formula & symmetry & theory & bulk modulus [GPa] \\
\hline
orthorhombic Ca$_{5}$Zr$_{3}$F$_{22}$ & No. 18 & r2SCAN & 92 \\
orthorhombic Zr$_{3}$Ni$_{4}$Ge$_{4}$ & No. 71 & r2SCAN & 166 \\